Simulation summary

## ZnCaSi (space group F-43m)
HSE06 hybrid DFT results
ε(0): 17.1

## RuPSe (space group P2₁/c)
HSE06 hybrid DFT results
calculated bandgap energy: 2.03 eV